- Fe solute at the Cu(111)∥bcc-Ta(110) CSL interface, substituting on the most compressed Cu site, solute coverage 1 atom/0.78 nm², coincidence of 14:10 surface cells, twist angle 10.2°, in-plane strain in Ta of 3.1% and -2.7%: DFT-r2SCAN (remark: not checked against measurements; an idealized interface, with no sites tried inside the Ta) solute binding energy relative to a substitutional site in bulk Cu, negative if bound -0.04 eV
- amorphous In-Zn-O with In:Zn = 1:2, O atom (bonded to 1 In and 3 Zn; 3.65 Å from the defect) at interstitial H (charge +1; as a hydroxyl; nearest metals Zn at 2.5 Å, Zn at 2.5 Å, Zn at 2.7 Å, Zn at 2.7 Å and In at 2.8 Å): HSE06 on r2SCAN geometries (remark: such values missed their lab check; a learned potential made the glass) ¹⁷O quadrupole coupling C_Q (eQV_zz/h) -2.37 MHz
- wurtzite GaN (space group P63mc), Mn on Ga's site next to interstitial F, charge +1, spin 1, about Cs symmetry, nucleus: N with 1 Mn at 1.91 Å and 3 Ga at 1.94 to 2.06 Å, 1.91 Å from the atom with the most spin: DFT-HSE06 (remark: may be spin-contaminated) isotropic hyperfine parameter A_iso of ¹⁴N -4.41 MHz, ¹⁴N anisotropic hyperfine constant b (A∥ = a + 2b) -5.33 MHz, C_Q(¹⁴N) 2.52 MHz, η_EFG 0.59, local spin population from Voronoi analysis -0.217 electrons, PAW-sphere s spin population of the atom -0.007 electrons
- amorphous Ga-Zn-O with Ga:Zn = 2:1, Ga atom (neighbours O at 1.84, 1.84, 1.84 and 1.92 Å; nearest metal Ga at 3.03 Å; 4.82 Å from the defect) at an O vacancy (charge +1; the missing O was bonded to 2 Ga and 1 Zn; nearest metals Ga at 1.7 Å, Ga at 1.8 Å, Zn at 2.1 Å, Zn at 3.1 Å and Ga at 3.3 Å): LAK on r2SCAN geometries (remark: not checked against measurements; a learned potential made the glass; the isotropic part lacks core polarization; this form is never the stable one in HSE06) ⁶⁹Ga Fermi-contact hyperfine constant 82.2 MHz, ⁶⁹Ga principal hyperfine coupling (smallest in magnitude) 80.1 MHz, gallium-69 principal hyperfine parameter A of intermediate magnitude 80.4 MHz, ⁶⁹Ga HFC tensor principal value of greatest magnitude 86.2 MHz
- HfC (hafnium monocarbide) (space group No. 225), iridium diffusing by the vacancy mechanism, on the Hf sublattice, in a pair with one Hf vacancy: DFT-r2SCAN (remark: not checked against measurements) vacancy–solute binding energy, positive for attraction 1.32 eV
- cubic Y2O3 (space group Ia-3), N on O's site next to Si on Y's site, charge +2, C1 symmetry, atom: the defect's N, with 1 O, 1 Si and 2 Y as neighbours: DFT-r2SCAN highest local vibrational mode (LVM) frequency with only this atom allowed to move 755 cm^-1, second-highest vibrational wavenumber from the single-atom partial Hessian (all other atoms frozen) 484 cm^-1, Einstein wavenumber along the softest principal axis (all other atoms fixed) 305 cm^-1
- amorphous Ga-Zn-O with Ga:Zn = 1:1, O atom (bonded to 1 Ga and 2 Zn; 3.70 Å from the defect) at an O vacancy holding one H (charge -1; as H on metal; the missing O was bonded to 2 Ga and 1 Zn; nearest metals Ga at 1.4 Å, Ga at 2.0 Å, Zn at 2.0 Å, Ga at 3.3 Å and Ga at 3.5 Å): DFT-r2SCAN (remark: such values missed their lab check; a learned potential made the glass; metals trap two of the electrons; includes a lasting rearrangement of the glass) ¹⁷O quadrupole coupling C_Q (eQV_zz/h) 4.11 MHz, quadrupolar asymmetry 0.70
- surface reaction HN(CH3)2_ads → N(CH3)2_ads + H_ads on RuAl(110), Al/Ru termination: RPBE//rev-vdW-DF2 barrier height from the adsorbed reactant to the transition state 1.12 eV, E_TS − E(gas-phase reactant) 0.66 eV
- ZnInGaO4 (space group R3m), As on Ga's site, ordered model, neutral: r2SCAN + T-matrix (remark: not checked against measurements; the real, disordered material conducts heat much less well; rough, as an atom is too loosely held to be harmonic) lowest-lying phonon scattering resonance frequency, phase-shift derived, sharp or broad 1.8 THz
- rock-salt magnesia, Sc_Mg-B_Mg complex, charge +1, spin 1/2, about Cs symmetry, nucleus: O with 5 Mg at 1.97 to 2.05 Å, 2.77 Å from the atom with the most spin: DFT-HSE06 oxygen-17 hyperfine interaction tensor eigenvalue closest to zero -35.7 MHz, intermediate-magnitude principal value of the ¹⁷O hyperfine tensor -35.7 MHz, oxygen-17 hyperfine interaction tensor eigenvalue farthest from zero -49.4 MHz, core-polarization contribution to the ¹⁷O isotropic hyperfine coupling constant 2.93 MHz
- diamond-cubic Ge (space group Fd-3m), interstitial C, at the measured lattice, charge +1, spin 1/2, about C2v symmetry, nucleus: Ge with 1 C at 1.86 Å and 2 Ge at 2.39 Å, 1.86 Å from the atom with the most spin: r2SCAN on HSE06 geometries local spin population from Voronoi analysis -0.010 electrons
- antipolar orthorhombic (Pbca) Hf0.25Zr0.75O2 doped with 3.12 cat.% Sr, charge-compensated by oxygen vacancies on 1.56% of the O sites, zero stress, one Zr24Hf7SrO63 special quasirandom structure (SQS): r2SCAN+rVV10 (remark: not checked against measurements) pseudocubic short-axis length 5.028 Å, intermediate-length cell edge in the pseudocubic setting 5.102 Å, max(a_pc, b_pc, c_pc) 5.264 Å
- antipolar orthorhombic (Pbca) ZrO2 with Ba on 6.25% of the cation sites and Nb on 12.5% of the cation sites, stress-free, one quasi-random Zr26Nb4Ba2O64 cell: DFT-PBEsol (remark: not checked against measurements) pseudocubic short-axis length 5.051 Å, intermediate-length cell edge in the pseudocubic setting 5.103 Å, max(a_pc, b_pc, c_pc) 5.277 Å
- vacant Si site near the interface between a SiO2 overlayer and Si0.75Ge0.25(110) constrained to the in-plane lattice of Si, depth 2.6 Å in Si0.75Ge0.25 from interface 2, site bonded to 2 Ge and 2 Si, E_F at VBM of Si0.75Ge0.25, relative to Si: DFT-HSE06 (remark: one site in one model; not checked against measurements) defect formation energy E_f for q = -1 4.01 eV, defect formation energy E_f for q = -2 4.87 eV
- AlH2 adsorbed on Al/Cu-terminated θ-CuAl2 (101) slab: r2SCAN+rVV10//rev-vdW-DF2 (remark: the same calculation in rev-vdW-DF2 missed its lab check) E_form (ref. Al(s), H2(g)) -0.09 eV
- theta-aluminium oxide, N_O-Mg_Al complex, lowest formation energy configuration for each q: DFT-r2SCAN (remark: the pair may not be bound; the supercell may bias an open shell's anisotropy; not checked against measurements) change in formation energy per unit tensile biaxial strain in the (001) plane for charge state -1 with the Fermi level at the valence band maximum -199 meV/%, linear coefficient of E_f(ε) for uniaxial stress in the [100] direction, ε > 0 in tension, charge state -1, ε_F at the VBM -47 meV/%